{"compound": "Ti₄Ru₃Ag", "space_group": "Pmmm, orthorhombic", "method": "DFT (PBEsol)", "electron-phonon resistivity at 300 K [μΩ·cm]": 25}
{"compound": "AuSn₂Sb", "space_group": "R-3m, rhombohedral", "method": "DFT (PBEsol)", "electron-phonon resistivity at 300 K [μΩ·cm]": 14}